Nb₂MoAs₆ (#21) was studied in r2SCAN+rVV10 (remark: doubtful: it includes the strain energy of another functional's geometry), where its formation energy per atom equals -0.16 eV/atom.
Within LDA, Cu3Au-type ZrPt₃ is found to have a formation energy per atom of -1.07 eV/atom. In experiments on ZrPt3 (P63/mmc), the formation enthalpy is -552 kJ/mol, or -1.43 eV/atom (298 K).
Within AM05, CuAlSSe (#1) (ordered P1 structure with 58% unlike-atom pairs) (remark: doubtful: it includes the strain energy of another functional's geometry) is found to have a formation energy per atom of -0.65 eV/atom.
Within PET-MAD-S 1.6 (machine-learned potential), Pd₃Al (#225) is found to have a formation energy per atom of -0.59 eV/atom.
Sc₄Fe₇P₂ (#55) was studied in PBE, where its formation energy per atom equals -0.41 eV/atom.
Within LDA, NbSn₂Se₂Te₄ (#156) (remark: doubtful: it includes the strain energy of another functional's geometry) is found to have a formation energy per atom of -0.19 eV/atom.
Within LDA, CaPtO3 (P63/mmc) (remark: doubtful: it includes the strain energy of another functional's geometry) is found to have a formation energy per atom of -1.65 eV/atom.
HfTi₃C₃Si (#160) was studied in mBEEF (remark: doubtful: it includes the strain energy of another functional's geometry), where its formation energy per atom equals -0.87 eV/atom.
Within PBEsol, InRuNi₂C (#123) is found to have a formation energy per atom of -0.06 eV/atom.
Within PBEsol, CsMgIrCl₆ (#149) is found to have a formation energy per atom of -1.36 eV/atom.
Within PBEsol, Pd₃InSn₂Sb₆ (#148) is found to have a formation energy per atom of -0.24 eV/atom.
MgCdZn₄Te₆ (#156) was studied in WC, where its formation energy per atom equals -0.36 eV/atom.